crystal, space group, method, result, measured
1T-TaSe2, P-3m1, r²SCAN, bulk modulus K 31 GPa, TaSe2 (phase not stated): bulk modulus = 44 GPa
monoclinic ThHfSi2O8, "C2/c, monoclinic", r²SCAN, ρ 6.81 g/cc; energy above the convex hull of competing phases 25 meV/atom; cohesion energy 7.21 eV/atom, -